DFT results

When Ir3Si2 [P-3m1] (+2% biaxial strain in the (0001) plane) is calculated with HSE06, the density of states within about 0.2 eV of the Fermi level is 0.168 states/eV per atom.

We ran r²SCAN on Co2CuO5Zn2 [Amm2] (remark: doubtful: the average over energy may be far from the value at the Fermi level itself, and can even change the other way) and found that its density of states within about 0.2 eV of the Fermi level is 0.331 states/eV per atom.

When FePt2Zn [P4/mmm] (-1.2% biaxial strain in the (001) plane) is calculated with r²SCAN, the density of states within about 0.2 eV of the Fermi level is 0.396 states/eV per atom, the mean Fermi velocity is 6.686 10⁵ m/s, the spin polarisation near the Fermi level is -38.91 %, the largest spin moment on one atom is 3.264 μB, the energy relative to the unstrained cell is 3.347 meV/atom and the mean in-plane stress, positive in tension is -3.014 GPa.

We ran r²SCAN on Ba2ScC4 [I4/mmm] and found that its density of states within about 0.2 eV of the Fermi level is 0.674 states/eV per atom.